[AM05] MoIr₅ [#65], at p = 4 GPa: mean density of states in a window of roughly ±0.2 eV centred on EF = 0.724 states/eV per atom